crystal  symmetry  method  calculated band gap [eV]  lab value
In₂GaAlP₄  Pc  DD-RSH-CAM with spin-orbit coupling  2.4  Al0.25Ga0.25In0.5P (alloy, F-43m): band gap 2.25 eV (disordered alloy, at direct-indirect crossover composition)